r²SCAN-D4//ωB97X-D3(BJ) run on gas-phase dissociative electron attachment e⁻ + In(CH2Ph)Cl2 → In(CH2Ph)Cl⁻ + Cl (remark: not checked against measurements) finished: Eth (thermochemical, 0 K) = 1.36 eV
CCSD(T)//ωB97X-D3(BJ) run on reaction TaClBr2(g) + e⁻ → TaBr2⁻(g) + Cl(g) (remark: not checked against measurements; a ground state's spin is unsure) finished: Eth (thermochemical, 0 K) = 2.89 eV
CCSD(T)//ωB97X-D3(BJ) run on gas-phase ion-pair formation e⁻ + AlBr3(NCMe) → AlBr2(NCMe)⁺ + Br⁻ + e⁻, NCMe: acetonitrile (remark: not checked against measurements) finished: Eth (thermochemical, 0 K) = 6.93 eV
CCSD(T)//ωB97X-D3(BJ) run on gas-phase electron-impact dissociative ionization HOCO + e⁻ → OH⁺ + CO + 2e⁻, parent molecule: hydroxyformyl radical (remark: not checked against measurements) finished: Eth (thermochemical, 0 K) = 13.88 eV
CCSD(T)//ωB97X-D3(BJ) run on gas-phase negative ion formation via e⁻ + GaF(OH) → Ga(OH) + F⁻ (remark: not checked against measurements) finished: Eth (thermochemical, 0 K) = -0.16 eV
B2GP-PLYP-D3(BJ)//ωB97X-D3(BJ) run on the gas-phase dissociative ionization e⁻ + MoO(OEt) → MoO + OEt⁺ (rearranged) + 2 e⁻ (remark: not checked against measurements) finished: Eth (thermochemical, 0 K) = 10.94 eV
CCSD(T)//ωB97X-D3(BJ) run on the gas-phase dissociative electron attachment e⁻ + SiH2(NH2) → SiH(NH2)⁻ + H (remark: not checked against measurements) finished: Eth (thermochemical, 0 K) = 2.22 eV
ωB97M-V//ωB97X-D3(BJ) run on the gas-phase dissociative ionization e⁻ + ZnCl2(PH3) → ZnCl(PH3)⁺ + Cl + 2 e⁻ (remark: not checked against measurements) finished: Eth (thermochemical, 0 K) = 10.70 eV